Simulation summary

InAl3Sb4 (P-43m) / the study of doping limits (r²SCAN+rVV10, against HSE06's band edges) / n-type Fermi-level limit below EC: -0.059 eV / p-type pinning level E_pin − E_VBM: -0.48 eV
rhombohedral TbH2Br (R-3m) / rev-vdW-DF2 / formation enthalpy: -1.14 eV atom⁻¹